{"compound": "galena (PbS)", "space_group": "Fm-3m", "system": "platinum replacing lead", "method": "r2SCAN+rVV10 with HSE06 band edges", "remark": "spin-orbit coupling matters here, and is left out; less sure for a partly filled d or f shell; this method missed its lab check", "ε(0/2-) − Ev [eV]": 0.35, "Ec − ε(0/2-) [eV]": 0.45}
{"compound": "rhombohedral Bi2Se3", "system": "carbon interstitial", "method": "G0W0 from r2SCAN + r2SCAN+rVV10 relaxation energies", "remark": "a lower state may be missing; spin-orbit coupling matters here, and is left out; a charge may not be stable; not converged with the cell's size; not checked against measurements", "ε(4+/3+) − Ev [eV]": 0.49, "ε(2+/+) − Ev [eV]": 0.42}
{"compound": "2H-MoTe2", "space_group": "P63/mmc", "system": "vanadium replacing molybdenum", "method": "DD-RSH-CAM", "remark": "less sure for a partly filled d or f shell; this method missed its lab check", "ε(0/-) − Ev [eV]": 0.30, "Ec − ε(0/-) [eV]": 0.84}
{"compound": "W-site Cr next to a Se-site O in an unsupported 2H-WSe2 monolayer", "method": "hybrid DFT (HSE06)", "remark": "such values missed their lab check", "ε(+/0) − Ev [eV]": -0.19, "Ec − ε(+/0) [eV]": 2.27, "absolute (+1/0) transition level (vacuum level = 0) [eV]": -5.66}
{"compound": "luzonite Ga3AlAs4", "space_group": "P-43m", "system": "Mn on Ga's site, an ordered alloy", "method": "r2SCAN with HSE06 band edges", "remark": "not converged with the cell's size; less sure for a partly filled d or f shell; this method missed its lab check", "ε(0/-) − Ev [eV]": 0.20, "Ec − ε(0/-) [eV]": 1.47}
{"compound": "zinc-blende ZnS", "system": "molybdenum interstitial", "method": "hybrid DFT (HSE06)", "remark": "a lower state may be missing; less sure for a partly filled d or f shell; the host's gap may be too narrow; this method missed its lab check", "ε(3+/2+) − Ev [eV]": 0.81, "Ec − ε(3+/2+) [eV]": 2.57, "ε(2+/+) − Ev [eV]": 1.69, "Ec − ε(2+/+) [eV]": 1.69, "ε(+/0) − Ev [eV]": 2.59, "Ec − ε(+/0) [eV]": 0.78}
{"compound": "an extra Ni atom in hydrogenated amorphous silicon, with 10% H", "system": "mean over cells' lowest sites", "method": "DD-PBE0 on r2SCAN geometries", "remark": "not checked against measurements; a learned potential made the glass; an electronic state is unsure", "ε(0/-) − Ev [eV]": 1.27}
{"compound": "zinc-blende InP", "space_group": "F-43m", "system": "pair made of cadmium replacing indium and antisite phosphorus on the indium sublattice, lowest-energy configuration for each charge state", "method": "hybrid DFT (HSE06)", "ε(0/-) − Ev [eV]": 1.30, "pressure coefficient of the (0/-1) transition level relative to the valence band maximum [meV/GPa]": -4, "rate of change with pressure of EC − ET for the (0/-1) level [meV/GPa]": 93}
{"compound": "ordered AlSb0.5As0.5", "space_group": "P-4m2", "system": "chromium interstitial, ordered alloy", "method": "hybrid DFT (HSE06)", "remark": "a lower state may be missing; spin-orbit coupling matters here, and is left out; less sure for a partly filled d or f shell; a charge may not be stable; this method missed its lab check", "ε(2+/+) − Ev [eV]": 0.20, "Ec − ε(2+/+) [eV]": 1.14}
{"compound": "B4C", "space_group": "Cm", "system": "manganese interstitial", "method": "DD-RSH-CAM", "remark": "a lower state may be missing; less sure for a partly filled d or f shell; this method missed its lab check", "ε(2+/+) − Ev [eV]": 1.90, "Ec − ε(2+/+) [eV]": 2.12, "ε(+/0) − Ev [eV]": 2.57, "Ec − ε(+/0) [eV]": 1.44, "ε(0/-) − Ev [eV]": 3.21, "Ec − ε(0/-) [eV]": 0.80}
{"compound": "ferroelectric LiTaO3", "system": "iron interstitial", "method": "DD-RSH-CAM", "remark": "a lower state may be missing; less sure for a partly filled d or f shell; an unsure finite-size correction; the carriers may be the host's own; a charge may not be stable; the guest may have taken a host atom's site; this method missed its lab check", "ε(6+/5+) − Ev [eV]": 0.40, "Ec − ε(6+/5+) [eV]": 6.14}
{"compound": "zinc-blende GaP", "system": "nickel replacing gallium, net spin moment: 2 μB for charge -1, 1 μB for charge -2", "method": "hybrid DFT (HSE06)", "ε(-/2-) − Ev [eV]": 1.63, "Ec − ε(-/2-) [eV]": 0.62, "measured": "GaP (F-43m): defect level above the valence band 0.62 eV (for Ni, acceptor, Ni3+/Ni2+, Ga site, optical threshold, photoconductivity onset), defect level below the conduction band 0.82 eV (for Ni, second acceptor, substitutional, DLTS and transient capacitance)"}
{"compound": "monoclinic HfO2", "space_group": "P21/c", "system": "pair made of fluorine replacing oxygen and sulfur replacing oxygen, lowest-energy configuration for each charge state", "method": "DD-r2SCAN", "remark": "its two charges lie on unlike sites or axes; not checked against measurements", "ε(+/-) − Ev [eV]": 5.93, "pressure coefficient of the (+1/-1) transition level relative to the valence band maximum [meV/GPa]": 41, "rate of change with pressure of EC − ET for the (+1/-1) level [meV/GPa]": -33}
{"compound": "3C-SiC", "space_group": "F-43m", "system": "pair made of aluminum replacing silicon and boron replacing silicon, lowest-energy configuration for each charge state", "method": "hybrid DFT (HSE06)", "remark": "not checked against measurements", "ε(0/-) − Ev [eV]": 0.50, "pressure coefficient of the (0/-1) transition level relative to the valence band maximum [meV/GPa]": -8, "rate of change with pressure of EC − ET for the (0/-1) level [meV/GPa]": 6}
{"compound": "zinc-blende GaSb", "space_group": "F-43m", "system": "pair made of antisite gallium on the antimony sublattice and a vacant antimony site, lowest-energy configuration for each charge state", "method": "hybrid DFT (HSE06)", "remark": "not checked against measurements", "ε(0/-) − Ev [eV]": 0.00, "pressure coefficient of the (0/-1) transition level relative to the valence band maximum [meV/GPa]": -2, "rate of change with pressure of EC − ET for the (0/-1) level [meV/GPa]": 155}
{"compound": "β-Ga2O3", "space_group": "C2/m", "system": "P on O's site, on the O site with 3 Ga neighbours at a mean 1.91 Å, net spin 0 μB at charge +3 and 1 μB at charge +2, in a metastable form at charge +3", "method": "DD-r2SCAN", "remark": "it has rearranged away from the named sites; one charge is never the lowest (negative U)", "ε(3+/2+) − Ev [eV]": 3.46, "Ec − ε(3+/2+) [eV]": 2.08}
{"compound": "rhombohedral Sb2Te3", "space_group": "R-3m", "system": "beryllium replacing antimony", "method": "DD-RSH-CAM + a hydrogenic model with r2SCAN's band mass", "remark": "an unsure finite-size correction; spin-orbit coupling matters here, and is left out; this method missed its lab check", "ε(0/-) − Ev [eV]": 0.00, "Ec − ε(0/-) [eV]": 0.28}
{"compound": "Ga3AlP4", "space_group": "P-43m", "system": "Cu on Al's site, an ordered alloy", "method": "hybrid DFT (HSE06)", "remark": "less sure for a partly filled d or f shell; this method missed its lab check", "ε(0/-) − Ev [eV]": 0.49, "Ec − ε(0/-) [eV]": 1.79, "ε(-/2-) − Ev [eV]": 1.01, "Ec − ε(-/2-) [eV]": 1.28}
{"compound": "Ge4Se3S", "space_group": "P-1", "system": "interstitial P, an ordered alloy", "method": "G0W0 from r2SCAN + r2SCAN+rVV10 relaxation energies", "remark": "a lower state may be missing; a charge may not be stable; not converged with the cell's size; not checked against measurements", "ε(3+/2+) − Ev [eV]": 0.18}
{"compound": "beta-Si3N4", "system": "iron interstitial, lowest-energy configuration for each charge state", "method": "DD-r2SCAN", "remark": "not checked against measurements", "ε(+/0) − Ev [eV]": 5.51, "pressure coefficient of the (+1/0) transition level relative to the valence band maximum [meV/GPa]": -2, "rate of change with pressure of EC − ET for the (+1/0) level [meV/GPa]": 16}
{"compound": "cubic SrTiO3", "space_group": "Pm-3m", "system": "Rh on Ti's site", "method": "DD-RSH-CAM", "remark": "less sure for a partly filled d or f shell", "ε(+/0) − Ev [eV]": 1.26, "Ec − ε(+/0) [eV]": 3.01, "ε(0/-) − Ev [eV]": 1.53, "Ec − ε(0/-) [eV]": 2.74}
{"compound": "wurtzite GaN", "space_group": "P63mc", "system": "pair made of lithium replacing gallium and magnesium replacing gallium, lowest-energy configuration for each charge state", "method": "DD-r2SCAN", "remark": "the pair may not be bound; not checked against measurements", "ε(-/2-) − Ev [eV]": 1.31, "pressure coefficient of the (-1/-2) transition level relative to the valence band maximum [meV/GPa]": -4, "rate of change with pressure of EC − ET for the (-1/-2) level [meV/GPa]": 42}
{"compound": "ordered Ga0.25Al0.75P", "space_group": "P-43m", "system": "beryllium replacing gallium, ordered alloy", "method": "HSE06 + a hydrogenic model with r2SCAN's band mass", "remark": "not checked against measurements", "ε(0/-) − Ev [eV]": 0.12, "Ec − ε(0/-) [eV]": 2.19}
{"compound": "BN", "space_group": "F-43m", "system": "hydrogen interstitial, net spin moment: 0 μB for charge +1, 1 μB for charge 0", "method": "hybrid DFT (HSE06)", "ε(+/0) − Ev [eV]": 3.92, "Ec − ε(+/0) [eV]": 1.87}
{"compound": "ordered Ga0.125Al0.875N", "space_group": "Cm", "system": "phosphorus replacing gallium, ordered alloy", "method": "hybrid DFT (HSE06)", "remark": "the host's gap may be too narrow", "ε(0/2-) − Ev [eV]": 4.67, "Ec − ε(0/2-) [eV]": 0.56}
{"compound": "cubic Sc2O3", "space_group": "Ia-3", "system": "Au on Sc's site, on the 24d site with 6 O neighbours at a mean 2.12 Å", "method": "r2SCAN with HSE06 band edges + a polaron self-interaction correction", "remark": "spin-orbit coupling matters here, and is left out; less sure for a partly filled d or f shell; a charge may not be stable; the host's gap may be too narrow", "ε(+/0) − Ev [eV]": 1.54, "Ec − ε(+/0) [eV]": 4.15}
{"compound": "interstitial atom of Mo sitting inside the free-standing MoSi2N4 monolayer", "method": "dielectric-dependent range-separated hybrid r2SCAN", "remark": "a charge is only barely stable; such values missed their lab check", "ε(2+/+) − Ev [eV]": 0.11, "Ec − ε(2+/+) [eV]": 2.74, "absolute (+2/+1) transition level (vacuum level = 0) [eV]": -5.92}
{"compound": "ordered Hf0.5Zr0.5O2", "space_group": "Cmmm", "system": "rhenium replacing zirconium", "method": "DD-RSH-CAM", "remark": "spin-orbit coupling matters here, and is left out; less sure for a partly filled d or f shell", "ε(0/-) − Ev [eV]": 5.16, "Ec − ε(0/-) [eV]": 1.36, "ε(-/2-) − Ev [eV]": 5.86, "Ec − ε(-/2-) [eV]": 0.66}
{"compound": "tetragonal MgF2", "system": "gold interstitial", "method": "G0W0 from r2SCAN + r2SCAN relaxation energies", "remark": "a lower state may be missing; spin-orbit coupling matters here, and is left out; less sure for a partly filled d or f shell; an unsure finite-size correction; the carriers may be the host's own; a charge may not be stable; the host's gap may be too narrow; the guest may have taken a host atom's site; not converged with the cell's size; not checked against measurements", "ε(3+/2+) − Ev [eV]": 2.21}
{"compound": "diamond (C)", "system": "pair made of a substitutional sulfur impurity and the hydrogen interstitial, net spin moment: 1 μB for charge 0, 0 μB for charge -1", "method": "DD-r2SCAN", "ε(0/-) − Ev [eV]": 5.44, "Ec − ε(0/-) [eV]": 0.15}
{"compound": "ordered AlSb0.125As0.875", "space_group": "F-43m", "system": "calcium replacing aluminum, ordered alloy, 16e, As×4 at 2.48 Å on average", "method": "hybrid DFT (HSE06)", "remark": "may be too deep; not checked against measurements", "ε(0/-) − Ev [eV]": 0.11, "Ec − ε(0/-) [eV]": 1.55}
{"compound": "zircon (ZrSiO4)", "system": "boron replacing oxygen", "method": "DD-RSH-CAM", "remark": "a charge may not be stable", "ε(3+/2+) − Ev [eV]": 4.78, "Ec − ε(3+/2+) [eV]": 3.21, "ε(2+/+) − Ev [eV]": 4.88, "Ec − ε(2+/+) [eV]": 3.12}